First-principles data

LAK on r2SCAN geometries gives an In atom (neighbours O at 2.06, 2.07, 2.12, 2.17, 2.34 and 2.55 Å; nearest metal Ga at 2.89 Å; 3.3 Å from the defect) at interstitial H (charge 0; as H on metal; nearest metals Zn at 1.8 Å, Zn at 2.3 Å, In at 3.2 Å, Ga at 3.2 Å and In at 3.3 Å) in InGaZnO$_4$ (amorphous) (remark: a learned potential made the glass; the structure isn't a minimum in HSE06; the isotropic part lacks core polarization; this form is never the stable one in HSE06) an isotropic hyperfine parameter a for In-115 of -17.7 MHz, a ¹¹⁵In A-tensor principal value (smallest by absolute value) of -17.2 MHz, a ¹¹⁵In hyperfine coupling tensor principal component (intermediate in magnitude) of -17.8 MHz and a ¹¹⁵In HFCC (largest-magnitude principal component) of -18.1 MHz.